Task: estimate the PET-OMat-S (machine-learned potential) result for C$_{4}$SiTi$_{2}$V in P3m1, #156 (uniaxially strained by -0.5% along [11$\bar{2}$0]) (remark: without LO-TO splitting).
Answer: ω$_{max}$(Γ) 752 cm-1

Task: estimate the r²SCAN+D3(BJ)-ATM result for LiNbO3-type ZnTiO3 in R3c (-4.5% uniaxial strain along [0001], other dimensions held).
Answer: lowest Γ-point phonon frequency excluding acoustic modes (imaginary reported as negative) 135.7 cm-1, average high-frequency dielectric constant 5.693, long-wavelength refractive index n$_{∞}$ averaged over polarisation directions 2.386 and refractive index difference n$_{e}$ − n$_{o}$ -0.152

Task: estimate the DFT (PBEsol) result for GeSb$_{2}$Se$_{2}$Te$_{2}$ in R$\bar{3}$m, #166 (biaxially strained by +2% in the (10$\bar{1}$0) plane).
Answer: volume 26.8 Å3/atom

Task: estimate the DFT (PBEsol) result for BiInNa$_{2}$Se$_{4}$ in P2/m, #10.
Answer: lowest Γ-point phonon frequency excluding acoustic modes (imaginary reported as negative) 47.36 cm-1

Q: What does hybrid DFT (HSE06) give for LaPtNiSn in R3m?
A: The calculated band-gap energy is 0.00 eV.

Q: What does PET-MAD-S 1.6 (machine-learned potential) give for GaIn$_{2}$N$_{3}$ in P$\bar{3}$m1, #164 (at a pressure of 5 GPa)?
A: The volume is 11.3 Å3/atom.

Q: What does DFT (r2SCAN) give for ordered In$_{0.6}$Ga$_{0.4}$As in R3m, #160 (constrained to the In$_{3}$Ga$_{2}$P$_{5}$ lattice)?
A: The calculated E$_{g}$^dir is 0.546 eV.

Task: estimate the optB88-vdW result for Ru$_{3}$ScTa$_{2}$ in P4/mmm, #123.
Answer: average DOS within approximately ±0.2 eV of the Fermi level 0.709 states/eV per atom

Q: What does DFT-LDA give for Mg$_{3}$SeTe$_{2}$ in Immm, #71?
A: The calculated band-gap energy is 0.41 eV.

Task: estimate the HSEsol result for TiSi2-type Al$_{2}$Ru (biaxially strained by -1% in the (100) plane).
Answer: calculated E$_{g}$^dir 1.797 eV, E(ε) − E(0) 3.987 meV/atom and average in-plane stress (tensile positive) -4.652 GPa

Q: What does DFT (r2SCAN) give for BaLaNaO$_{6}$W in F$\bar{4}$3m, #216?
A: The formation energy per atom is -2.87 eV atom⁻¹.

Q: What does r²SCAN+D3(BJ) give for S$_{2}$Se$_{4}$Zr$_{3}$ in R3, #146 (uniaxially strained by +1% along [0001])?
A: The E(ε) − E(0) is 0.262 meV/atom and the axial stress under uniaxial loading (tensile positive) is 0.334 GPa.

Q: What does hybrid DFT (HSE06) give for AsAuPt$_{6}$ in Fm$\bar{3}$m, #225 (constrained to the Pt$_{6}$AuSb lattice)?
A: The average DOS within approximately ±0.2 eV of the Fermi level is 0.704 states/eV per atom.

Q: What does SevenNet-l3i5 (machine-learned potential) give for Ir$_{2}$Mn in Cmmm, #65 (ε = +3.6% along [010], all other strain components zero) (remark: without LO-TO splitting)?
A: The ω$_{max}$(Γ) is 237 cm-1.

Q: What does hybrid DFT (HSE06) give for HgLaYZn in F$\bar{4}$3m, #216?
A: The lowest Γ-point phonon frequency excluding acoustic modes (imaginary reported as negative) is 65.20 cm-1.

Task: estimate the PET-OMAD-S (machine-learned potential) result for AsPSnZn in R3m, #160.
Answer: formation energy per atom -0.14 eV atom⁻¹

Q: What does MACE-MPA-0 (machine-learned potential) give for AlAs$_{2}$B$_{5}$Sb$_{4}$ in P3m1, #156 (remark: without LO-TO splitting)?
A: The ω$_{max}$(Γ) is 508 cm-1.

Q: What does DFT (PBEsol) give for IrKSe$_{2}$ in P$\bar{3}$m1, #164 (remark: doubtful)?
A: The total (electronic + ionic) dielectric constant is 12.0.

Task: estimate the rVV10 result for HfS$_{3}$TeZr in P3m1, #156.
Answer: formation energy per atom -1.46 eV atom⁻¹

Task: estimate the DFT-LDA result for Cu$_{2}$Ni$_{3}$Ti in P4/mmm, #123.
Answer: average DOS within approximately ±0.2 eV of the Fermi level 0.514 states/eV per atom

Q: What does DFT (r2SCAN) give for hexagonal rhodium monoboride?
A: The theoretical density is 9.330 g cm⁻³, the average nearest-neighbor distance is 2.131 angstrom, the a is 3.366 angstrom, the unit cell dimension c is 4.126 angstrom and the mean distance between the rhodium site and the 6 closest atoms is 2.200 angstrom.
Measurements on RhB (P63/mmc) find a = 3.309, c = 4.224 Å (hexagonal).

Task: estimate the DFT (r2SCAN) result for PbGe2Si2 in Imm2 (on the lattice of SnGe2Si2).
Answer: lowest Γ-point phonon frequency excluding acoustic modes (imaginary reported as negative) 35.34 cm-1

Task: estimate the PET-OMAD-S (machine-learned potential) result for CdZn2SSe2 in Cm (+1% uniaxial strain along [100]).
Answer: E(ε) − E(0) 0.625 meV/atom and axial stress under uniaxial loading (tensile positive) 0.846 GPa

Task: estimate the DFT (r2SCAN) result for AsCd$_{2}$Sb$_{3}$SiSn in P1, #1 (remark: doubtful: the gap is so narrow that the bands may be inverted).
Answer: hole effective mass (harmonic mean over directions) 0.061 m_0